Simulation summary

[DD-r2SCANH with spin-orbit coupling] ZnTiN2 (Pna21): excess of the least direct gap over the band gap by DD-r2SCANH = 0.42 eV
[DD-r2SCANH with spin-orbit coupling] cubic Ba3PbS4 (Pm-3m): excess of the least direct gap over the band gap by DD-r2SCANH = 0.00 eV
[DD-r2SCANH with spin-orbit coupling] SrCdSn2O6 (R3): excess of the least direct gap over the band gap by DD-r2SCANH = 0.07 eV
[DD-r2SCANH with spin-orbit coupling] scheelite-type KTcO4 (I41/a): excess of the least direct gap over the band gap by DD-r2SCANH = 0.00 eV